Computed values

Task: estimate the DFT-r2SCAN result for Ca3PtGa3Ge2 [P-62m].
Answer: shear modulus 49.9 GPa, E-modulus 121 GPa, ν 0.22, theoretical density 6.14 g/cm³, bulk modulus 71.3 GPa and universal elastic anisotropy index 0.28